Formula & Case & Functional & Remark & ΔE_rxn per molecule (vs uncoated surface + gas, negative if favourable) [eV] & Surface work function prior to functionalisation [eV] \\
\hline
bare Cu(100) substrate & ordered monolayer of the amine C4H11N (R-NH2 → RNH2*, R = butyl), surface density 5.26 molecules per nm², 2 in each cell & r²SCAN+rVV10 on rev-vdW-DF2 geometries & not checked against measurements & -0.96 & 4.66 \\